DFT results

A top Sc atom (originally bonded to 5 F) carrying 2 CH3 (the surface has 2 F fewer) on ScF3(100) at its fivefold site (1.62 nm² cell) was studied in r2SCAN+rVV10, where its Bader charge of the Sc atom equals 2.11 e, its overall QTAIM (Bader) charge of the ligands equals -1.10 e, its displacement of the Sc atom away from the surface equals 0.28 Å, its d_min(Sc–surface) equals 2.00 Å and its remaining surface coordination of the Sc atom, ligands excluded equals 4.

The reaction Sc (adatom) + Al (top layer) → Sc (top layer) + Al (adatom) (incorporation of an adatom) on clean AlN(10-10) (1.23 nm² cell) was studied in r2SCAN+rVV10, where its Bader charge of the Sc atom (as an adatom) equals 1.18 e and its Bader charge of the Sc atom (in the top layer) equals 1.84 e.